Computed values

| Crystal | Space group | Method | Result |
|---|---|---|---|
| CaFe3O5 | Cmcm, No. 63 | r2SCAN+U | √⟨u²⟩ per Cartesian component for Ca at 0 K 0.047 angstrom; √⟨u²⟩ per Cartesian component for Fe at 0 K 0.040 angstrom; √⟨u²⟩ per Cartesian component for O at 0 K 0.055 angstrom |
| SrBr2 | Pnma, No. 62 | r2SCAN+rVV10 | √⟨u²⟩ per Cartesian component for Sr at 0 K 0.048 angstrom; √⟨u²⟩ per Cartesian component for Br at 0 K 0.051 angstrom |
| Ta5B6 | Cmmm, No. 65 | r2SCAN meta-GGA | √⟨u²⟩ per Cartesian component for Ta at 0 K 0.024 angstrom; √⟨u²⟩ per Cartesian component for B at 0 K 0.053 angstrom |
| gamma-CuBr | F-43m, No. 216 | r2SCAN meta-GGA | √⟨u²⟩ per Cartesian component for Cu at 0 K 0.064 angstrom; √⟨u²⟩ per Cartesian component for Br at 0 K 0.050 angstrom |
| La3YSc4O12 | Pm, No. 6 | r2SCAN meta-GGA | √⟨u²⟩ per Cartesian component for La at 0 K 0.034 angstrom; √⟨u²⟩ per Cartesian component for Y at 0 K 0.038 angstrom; √⟨u²⟩ per Cartesian component for Sc at 0 K 0.039 angstrom; √⟨u²⟩ per Cartesian component for O at 0 K 0.058 angstrom |
| SnS2 | Fd-3m, No. 227 | r2SCAN meta-GGA | √⟨u²⟩ per Cartesian component for Sn at 0 K 0.038 angstrom; √⟨u²⟩ per Cartesian component for S at 0 K 0.051 angstrom |
| Ca2MgSe3 | Immm, No. 71 | r2SCAN meta-GGA | √⟨u²⟩ per Cartesian component for Ca at 0 K 0.051 angstrom; √⟨u²⟩ per Cartesian component for Mg at 0 K 0.070 angstrom; √⟨u²⟩ per Cartesian component for Se at 0 K 0.044 angstrom |
| MnAlSi | I4mm, No. 107 | r2SCAN meta-GGA | √⟨u²⟩ per Cartesian component for Mn at 0 K 0.034 angstrom; √⟨u²⟩ per Cartesian component for Al at 0 K 0.046 angstrom; √⟨u²⟩ per Cartesian component for Si at 0 K 0.045 angstrom |
| BaVO3Cl | Pnma, No. 62 | r2SCAN meta-GGA | √⟨u²⟩ per Cartesian component for Ba at 0 K 0.040 angstrom; √⟨u²⟩ per Cartesian component for V at 0 K 0.041 angstrom; √⟨u²⟩ per Cartesian component for O at 0 K 0.062 angstrom; √⟨u²⟩ per Cartesian component for Cl at 0 K 0.059 angstrom |
| BaVAs2O8 | P21/c, No. 14 | r2SCAN+U | √⟨u²⟩ per Cartesian component for Ba at 0 K 0.042 angstrom; √⟨u²⟩ per Cartesian component for V at 0 K 0.041 angstrom; √⟨u²⟩ per Cartesian component for As at 0 K 0.037 angstrom; √⟨u²⟩ per Cartesian component for O at 0 K 0.064 angstrom |
| MgZn2TeO6 | C2/c, No. 15 | r2SCAN meta-GGA | √⟨u²⟩ per Cartesian component for Mg at 0 K 0.050 angstrom; √⟨u²⟩ per Cartesian component for Zn at 0 K 0.041 angstrom; √⟨u²⟩ per Cartesian component for Te at 0 K 0.028 angstrom; √⟨u²⟩ per Cartesian component for O at 0 K 0.054 angstrom |
| Li4Ca3Si2N6 | C2/m, No. 12 | r2SCAN meta-GGA | √⟨u²⟩ per Cartesian component for Li at 0 K 0.077 angstrom; √⟨u²⟩ per Cartesian component for Ca at 0 K 0.051 angstrom; √⟨u²⟩ per Cartesian component for Si at 0 K 0.041 angstrom; √⟨u²⟩ per Cartesian component for N at 0 K 0.055 angstrom |
| CsSr(N3)3 | C2/c, No. 15 | r2SCAN meta-GGA | √⟨u²⟩ per Cartesian component for Cs at 0 K 0.051 angstrom; √⟨u²⟩ per Cartesian component for Sr at 0 K 0.044 angstrom; √⟨u²⟩ per Cartesian component for N at 0 K 0.074 angstrom |
| V3Rh | Pm-3n, No. 223 | r2SCAN meta-GGA | √⟨u²⟩ per Cartesian component for V at 0 K 0.039 angstrom; √⟨u²⟩ per Cartesian component for Rh at 0 K 0.032 angstrom |
| YNiSn | Pnma, No. 62 | r2SCAN meta-GGA | √⟨u²⟩ per Cartesian component for Y at 0 K 0.040 angstrom; √⟨u²⟩ per Cartesian component for Ni at 0 K 0.047 angstrom; √⟨u²⟩ per Cartesian component for Sn at 0 K 0.036 angstrom |
| ScTaO4 | P21/c | r2SCAN meta-GGA | √⟨u²⟩ per Cartesian component for Sc at 0 K 0.042 angstrom; √⟨u²⟩ per Cartesian component for Ta at 0 K 0.028 angstrom; √⟨u²⟩ per Cartesian component for O at 0 K 0.054 angstrom |